DFT results

Formula; Symmetry; Case; Theory; Remark; Result
Lu-Ni-Sn compound Lu2NiSn6; Cmmm; r2SCAN structure, axes a < c < b; DFT (PBEsol); -; mean Fermi velocity v_F 7.83 ×10⁵ m/s
HI adsorbed on Ru(0001) with an Cl precoverage of 7.9 nm⁻²; -; 1.02 nm² cell; rev-vdW-DF2; "this method missed its lab check on clean surfaces; an adsorbed state may be short-lived; it binds differently on the clean surface"; ΔΔE_ads vs. clean surface (positive = weaker binding) 0.59 eV
pair of neutral Cu and Re atoms in vacuum; -; lowest electronic state found, spin-unrestricted; scalar-relativistic LDA; unlike r2SCAN's; "number of unpaired electrons (n_α − n_β) at r = 1.2 Å 2; number of unpaired electrons (n_α − n_β) at r = 1.3 Å 2; number of unpaired electrons (n_α − n_β) at r = 1.8 Å 4; number of unpaired electrons (n_α − n_β) at r = 2 Å 4"
a 6-atom W cluster on bare monoclinic HfO2(-111); -; lowest heaped or upright form; r2SCAN+rVV10; -; "shortest W-W distance in the cluster 2.33 angstrom; closest contact with a surface O atom 2.08 angstrom; Bader net charge on the supported cluster (positive = electron-deficient) 0.91 e; cluster net spin magnetic moment from Hirshfeld analysis 1.6 Bohr magnetons; metal–support adhesion energy of the whole cluster, with the free cluster held in its adsorbed shape (positive if bound) 9.09 eV"
gaseous RuCp2; -; name: bis(cyclopentadienyl)ruthenium; binary-encounter-Bethe (BEB) theory on Hartree-Fock orbitals with an ωB97M-V threshold; "not checked against measurements; Hartree-Fock's electronic state may differ from DFT's"; "Maxwellian electron-impact ionization rate coefficient at T_e = 2 eV 2e-15 m³/s; Maxwellian electron-impact ionization rate coefficient at T_e = 3 eV 1.1e-14 m³/s; Maxwellian electron-impact ionization rate coefficient at T_e = 5 eV 5.2e-14 m³/s; Maxwellian electron-impact ionization rate coefficient at T_e = 10 eV 2.2e-13 m³/s"
Co; Fm-3m; Cr on a lattice site (CrCo); DFT (PBEsol); the same calculation in RPBE missed its lab check; "V_rel -0.6 Å^3; slope of the defect formation energy versus biaxial strain in the (111) plane (tensile positive) 14 meV/%; ∂E_form/∂ε for [100] uniaxial loading with free lateral relaxation, tensile strain positive 3 meV/%"
N2* → 2 N* on the Al-terminated (100) surface of RuAl; -; -; harmonic transition-state theory on rev-vdW-DF2; this method missed its lab check on barriers; "lg(k_fwd/s⁻¹) at 200 °C 2.7; lg(k_fwd/s⁻¹) at 300 °C 4.6; lg(k_fwd/s⁻¹) at 400 °C 5.9; log₁₀(k_−1/s⁻¹), reverse step, per site with θ = 1 for each reacting adsorbate, T = 300 °C -0.9; log10 of the fraction of gas-phase collisions with the surface that lead to reaction at 300 °C -6.5"
alpha-Al2O3; R-3c; P on O's site, neutral, 1 unpaired electron, 1e20 defects/cm³, 300 K, relaxation-time approximation; PBEsol (partly with r2SCAN force constants) + T-matrix and Boltzmann transport; "the same calculation in r2SCAN missed its lab check; leaves out scattering by the defect's spin or reorientation"; "phonon frequency at 50% cumulative lattice thermal conductivity 3.8 THz; phonon MFP at 50% thermal conductivity accumulation 51 nm"
gas-phase reaction YCp2(NH2) → YCp2 + NH2; -; -; ωB97M-V//PBE0-D3(BJ); not checked against measurements; "bond dissociation enthalpy at 298 K 427.5 kJ/mol; ΔG_r at 298 K and 1 bar 379 kJ/mol; ΔG_r at 500 K and 1 bar 345 kJ/mol; ΔG_r at 700 K and 1 bar 312 kJ/mol"
clean (110) surface of molybdenum; -; "MoOCl4 adsorbed on a full inhibitor layer of acetic acid (bound by AcOH → C2H3O* + O* + ½ H2; 3.9 per nm²), 1.54 nm² cell"; transition-state theory on optB88-vdW//r2SCAN+rVV10; "not checked against measurements; with estimated vibrations"; "Arrhenius activation energy of molecular desorption at 400 °C 1.68 eV; log10(k_des/s⁻¹) for molecular desorption at 250 °C 1.3; log10(k_des/s⁻¹) for molecular desorption at 400 °C 5.0; log10(k_des/s⁻¹) for molecular desorption at 550 °C 7.3"
gaseous GaMe2(iBu); -; -; PBE0-D3(BJ); -; "min. d(Ga-C) (central atom–ligand) 1.967 angstrom; maximum Ga-C distance between the central atom and its ligands 1.972 angstrom; intrinsic atomic orbital charge on the central Ga 0.92 e; QTAIM charge on the central Ga 1.31 e"
electron-attachment-induced fragmentation of vapor-phase TaOBr into TaO⁻ and neutral Br; -; -; r2SCAN-D4//ωB97X-D3(BJ); "not checked against measurements; a ground state's spin is unsure"; 0 K thermochemical limit for the reaction 3.16 eV
reaction W(NH2)(g) → W(g) + NH2(g); -; -; r2SCAN-D4//ωB97X-D3(BJ); "not checked against measurements; includes a large, rough spin-orbit shift; a ground state's spin is unsure"; bond dissociation energy D_0 3.31 eV
amorphous mixed oxide of indium, gallium and zinc in the atomic proportions 1:1:2; -; Zn atom (bonded to 5 O at 1.98 to 2.31 Å), defect-free, quenched sample 3; DFT (r2SCAN); "such values missed their lab check; a learned potential made the glass"; "C_Q(⁶⁷Zn) -13.2 MHz; asymmetry parameter η of the electric field gradient tensor 0.61"
amorphous mixed oxide of indium, gallium and zinc in the atomic proportions 2:1:3; -; "O atom (bonded to 1 Ga and 2 Zn; 2.95 Å from the defect) at an O vacancy holding two H (charge 0; as two H on metals; the missing O was bonded to 1 In, 1 Ga and 2 Zn; nearest metals Ga at 1.9 Å, Zn at 2.1 Å, Zn at 2.1 Å, In at 2.4 Å and Zn at 3.3 Å)"; DFT (r2SCAN); "such values missed their lab check; a learned potential made the glass"; "NQCC C_Q for ¹⁷O -3.56 MHz; asymmetry parameter η of the electric field gradient tensor 0.81"
(La, N) co-substituted perovskite SrTiO3 (1 La on Sr sites and 1 N on O sites per 8 formula units); -; lowest arrangement found, stress-free, space group P1, pseudocubic axes a ≤ b ≤ c, single domain at 0 K and fixed strain; DFT (PBEsol); "the same calculation in r2SCAN+rVV10 missed its lab check; functionals disagree on whether it's polar; seems to include a switch that may be irreversible; the cell is polar, so this may be a frozen ferroelectric's response; omits the quantum motion that keeps real SrTiO3 non-polar"; "dielectric constant along c between fields of ±1 MV/cm 256; induced polarization at 1 MV/cm in the stiffer direction along the c axis 13.23 μC/cm2; stored energy density U for a 1 MV/cm field in the less polarizable sense of the c axis 5.47 J/cm³; electric polarisation induced by a 1 MV/cm field in the more polarisable sense of the c axis 31.99 μC/cm2; energy stored per unit volume at 1 MV/cm with the field along c in the more easily polarised sense 6.66 J/cm³"
aqueous reaction Si(OH)3-N(SiH3)2 + NH2O⁻ (Si–N scission, SiN_x cluster model); -; 3 further explicit waters, etchant at 1 mol/L, associative path; PBE0-D3(BJ)/SMD//B3LYP-D4; "this method missed its lab check; ωB97M-V's Si-N barriers are far below those from measured etch rates"; "Gibbs energy of activation at 25 °C taken as the largest increase from the reactants or any preceding minimum 78.9 kJ/mol; lg(k/s⁻¹) per bond from Eyring theory at 25 °C and c(etchant) = 1 mol/L -1.0"
ordered Hf0.5Zr0.5O2; Cmmm; Co substituting for Zr (CoZr); DFT (r2SCAN); this charge state isn't settled; "Bader charge of the Co atom in charge state +3 1.85 e; Bader charge of the Co atom in charge state -1 1.76 e"
single H atom inserted into amorphous Ni50Zr50; -; in one cell, at the most stable site, with nearby atoms Zr 2.05, Zr 2.09, Zr 2.16, Zr 2.16 Å away; DFT (r2SCAN); a learned potential made the glass; "vibration frequency of the softest of the three hydrogen modes in a static host 891 1/cm; median of the three hydrogen vibration frequencies in the frozen-host approximation 951 1/cm; H vib. freq. (highest of 3, fixed host) 1295 1/cm"
gas-phase dissociative electron attachment e⁻ + ScH(NHMe)2 → ScH(NHMe) + NHMe⁻; -; -; B2GP-PLYP-D3(BJ)//ωB97X-D3(BJ); not checked against measurements; 0 K thermochemical limit for the reaction 3.77 eV
the gas-phase reaction Rh(Me-amd)(CO)2 → Rh(Me-amd)(CO) + CO; -; Me-amd: N,N'-dimethylacetamidinate; RPBE//PBE0-D3(BJ); not checked against measurements; ΔH_298K of reaction 204.6 kJ/mol
amorphous InGaZnO4; -; "O atom (bonded to 3 In; 2.58 Å from the defect) at an O vacancy holding one H (charge -1; as H on metal; the missing O was bonded to 1 In, 1 Ga and 1 Zn; nearest metals Ga at 1.4 Å, In at 1.7 Å, Zn at 2.2 Å, Zn at 3.3 Å and In at 3.5 Å)"; HSE06 on r2SCAN geometries; "such values missed their lab check; a learned potential made the glass; metals trap two of the electrons, and in HSE06 such forms are almost never as stable as charge +1"; NQCC C_Q for ¹⁷O 5.63 MHz
amorphous-phase LaAlO3; -; reaction La-O + H2O → La-OH + H-O of one molecule with one La-O bond, at one 2.5 Å bond picked for a low transition state, with the attacked La bonded to 6 O, and the leaving O to 1 Al and 3 La at angles of 91°, 111° and 141° to the bond, before the molecule comes; r2SCAN+rVV10; a learned potential made the glass; "q_Bader(attacked La) 2.17 e; Bader effective charge of the departing O atom -1.52 e"
clean (100)-oriented MgO surface; -; "C atom (in C5H7O2; bonded to O and 2 C; one of 2 alike) of reacted acetylacetone (enol) (split into C5H7O2 (on Mg) and H (on O)), coverage 0.71 per nm²"; PBEsol ΔSCF on r2SCAN+rVV10 geometries; "other products may be lower; less sure, as electrons probably drifted into a level that the hole pulls down"; binding energy E_b of the carbon 1s level with respect to the vacuum level of the surface without adsorbates (calibrated to one measured line) 291.13 eV